Calculations on tetragonal Ag1 Co2 Y2 (#127) with DFT (r2SCAN) yield a ΔHf of -0.07 eV atom⁻¹.
With r2SCAN+rVV10, we obtain for rhombohedral Ac1 Br6 Na2 Tl1 (#146) a ΔHf of -1.79 eV atom⁻¹.
Calculations on K2Hf(IO3)6 (R-3) with DFT (r2SCAN) yield a ΔHf of -0.96 eV atom⁻¹.
Calculations on monoclinic Ac1 Br1 O8 Tc2 (#12) with DFT (r2SCAN) yield a ΔHf of -1.98 eV atom⁻¹.